When ScUS3 (scandium uranium sulfide) (Cmcm, orthorhombic) is calculated with r2SCAN meta-GGA, the average electron effective mass is 2.30 m_0. We ran r2SCAN meta-GGA on LiAg(BF4)2 (P-3m1) and found that its average electron effective mass is 0.87 m_0. When LaCuZnP2 (lanthanum copper zinc phosphide) (P3m1, trigonal) is calculated with r2SCAN meta-GGA, the average electron effective mass is 0.36 m_0. When Pb2CdUO8 (lead cadmium uranium oxide) (Cmmm, orthorhombic) is calculated with r2SCAN meta-GGA, the average electron effective mass is 1.70 m_0. When Rb2Ce2Fe4O9 (rubidium cerium iron oxide) (Cmmm, orthorhombic) is calculated with r2SCAN+U, the average electron effective mass is 2.00 m_0. When Li3CuZr2S6 (lithium copper zirconium sulfide) (C2/m, monoclinic) is calculated with r2SCAN meta-GGA, the average electron effective mass is 0.78 m_0. We ran r2SCAN meta-GGA on Na6WP4 (P63mc) and found that its average electron effective mass is 2.20 m_0. We ran r2SCAN+U on Cr2GdK2RbO8 (C2, monoclinic) and found that its average electron effective mass is 8.40 m_0. When barium borophosphate (BaBPO5) (P3221, trigonal) is calculated with r2SCAN meta-GGA, the average electron effective mass is 0.50 m_0. We ran r2SCAN+rVV10 on C10H10N4O2 (C2/c) and found that its average electron effective mass is 7.70 m_0. When LiFe(SeO4)2 (C2/m) is calculated with r2SCAN+U, the average electron effective mass is 9.60 m_0. We ran r2SCAN+U on MgCrTiP3O12 (R3c, rhombohedral) and found that its average electron effective mass is 37.00 m_0. We ran r2SCAN+rVV10 on RbK2Tl3Cl6 (rubidium potassium thallium chloride) (C2/m, monoclinic) and found that its average electron effective mass is 0.50 m_0. When Al2Cr4Se9 (P-3c1) is calculated with r2SCAN meta-GGA, the average electron effective mass is 0.60 m_0. We ran r2SCAN+rVV10 on BaAtF (P4/nmm) and found that its average electron effective mass is 0.47 m_0. When potassium iodate (KIO3) (R3, rhombohedral) is calculated with r2SCAN meta-GGA, the average electron effective mass is 0.67 m_0. We ran HSE06 hybrid DFT on TiRu7O16 (Immm) and found that its average electron effective mass is 0.66 m_0. We ran r2SCAN meta-GGA on SrCu2F8 (I-4) and found that its average electron effective mass is 17.00 m_0. When CsMo2O11P2 (P21/c, monoclinic) is calculated with r2SCAN+U, the average electron effective mass is 11.00 m_0. We ran r2SCAN+rVV10 on SrNpBr6 (strontium neptunium bromide) (R-3, rhombohedral) and found that its average electron effective mass is 14.00 m_0. We ran r2SCAN+rVV10 on C6H4Cl2N2NiS (Pmma, orthorhombic) and found that its average electron effective mass is 3.70 m_0. We ran r2SCAN meta-GGA on NbFeRuGa intermetallic (F-43m, cubic) and found that its average electron effective mass is 0.57 m_0. When cobalt metavanadate (CoV2O6) (Amm2, orthorhombic) is calculated with r2SCAN+U, the average electron effective mass is 3.40 m_0. We ran r2SCAN+rVV10 on Na3ThTi2Te6 (sodium thorium titanium telluride) (C2/m, monoclinic) and found that its average electron effective mass is 4.40 m_0.